Computed values

BaCuCrTe₃ in P2₁/m by BEEF-vdW => calculated energy of the lowest unoccupied state relative to the highest occupied state 0.000 eV
Cd₄S₃Te in R3m by GGA-PBEsol => volume per atom 26.9 Å³ per atom
Zn₂SnAs₃ in Cc, neutral tin vacancy (VSn), supercell size: 36 atoms by r2SCAN+rVV10 => D(E) averaged from about 0.4 eV below to about 0.4 eV above EF 0.326 states/eV per atom
TlGaO₂ in Ima2 by HSE => calculated widest gap in the density of states around EF 3.245 eV, calculated energy of the lowest unoccupied state relative to the highest occupied state 3.245 eV
Rb₂NaZrOF₅ in I4mm by HSE => cell parameter a 6.185 Å
ScIr₂Ga₄(0001) surface in R3̄m, 6.9 Å thick film by GGA-PBEsol => D(E) averaged from about 0.2 eV below to about 0.2 eV above EF 0.608 states/eV per atom
RuNiCu₉Al in P3m1, neutral copper vacancy (VCu) (next to 8 Cu), 36-atom cell, chemical potentials of the pure elements by HSE (remark: doubtful: it includes the strain energy of another functional's geometry) => formation enthalpy 0.79 eV
A15 elemental chromium(001) surface, 12.9 Å thick film by DFT-LDA => D(E) averaged from about 0.2 eV below to about 0.2 eV above EF 1.117 states/eV per atom